First-principles data

According to r²SCAN, ScZr (Pmma, #51) (superlattice with 1/1 periodicity) has a N(E) within ~0.4 eV of EF of 1.270 states/eV per atom, a polarization-averaged intraband plasma energy of 3.166 eV and a product of resistivity and electron mean free path, averaged over directions of 14.86 10⁻¹⁶ Ω m².
According to r²SCAN+rVV10, HfZr3Ga4Sb4 (I4mm) has a N(E) within ~0.4 eV of EF of 0.597 states/eV per atom.
According to TM, CrS2 (Pa-3) has a N(E) within ~0.4 eV of EF of 0.204 states/eV per atom, a spin polarisation near the Fermi level of -12.67 % and a maximum site-projected spin moment of 2.575 Bohr magnetons.
According to MS-PBEl, Ba3SrGa4Si4 (P-6m2) (-2.25% uniaxial strain along [0001], other dimensions held) has a N(E) within ~0.4 eV of EF of 0.428 states/eV per atom, a strain-induced change in total energy of 3.923 meV atom⁻¹ and an applied uniaxial stress (σ > 0 for tension) of -2.225 GPa.